DFT results

When the (101) surface of CaSc4Ga5 in P4/mmm (9.9 Å film) is calculated with LDA (remark: doubtful: it includes the strain energy of another functional's geometry), the γ$_{surf}$ is 1.51 J/m^2.
When a Hf atom occupying a vanadium lattice site (Hf$_{V}$) in V$_2$PtSi$_2$ in P4/mbm (1/12 substitution) is calculated with rMS-RPBEl (remark: doubtful: it includes the strain energy of another functional's geometry), the substitutional energy is -0.77 eV.